Simulation summary

r²SCAN+rVV10//rev-vdW-DF2 gives the dissociation step *Al(CH₃)₃ → *Al(CH₃)₂ + *CH₃ on Al/Mo(321) with 5.4 Al atoms per nm² already on the surface (1.11 nm² surface supercell) (remark: the same calculation in rev-vdW-DF2 missed its lab check on clean surfaces' barriers; an adsorbed state may be short-lived; it may split as it lands; the barrier may be too low, as DFT didn't follow the whole path) a forward activation barrier from the adsorbed reactant of 0.02 eV.
RPBE//rev-vdW-DF2 predicts that the reaction HfCpNCl* → HfCpCl* + N* on Hf/N-terminated HfN(100) has a forward activation barrier from the adsorbed reactant of 2.66 eV.